Simulation summary

| Formula | Space group | Functional | HSE06 direct–fundamental gap difference including SOC [eV] | Spin–orbit lowering of the HSE06 gap Eg [eV] |
|---|---|---|---|---|
| ZnAlSbTe | R3m, #160 | HSE06 with spin-orbit coupling | 0.00 | 0.24 |